Formula & Case & Functional & Remark & Highest occupied eigenvalue with the wurtzite film's set to zero (anion alignment) [eV] & Bottom of the conduction band relative to that in the wurtzite film after aligning at the anion sites [eV] \\
\hline
Zn/Ti co-substituted AlN in the layered hexagonal phase, kept flat, with cation-site fractions of 16.7% and 16.7%, respectively & film constrained in plane to the (0001) net of the wurtzite phase, equibiaxial strain -2%, alloy modeled by one Al$_{32}$Zn$_8$Ti$_8$N$_{48}$ SQS & HSE06 on r²SCAN+rVV10 geometries & not checked against measurements & 0.48 & -0.07 \\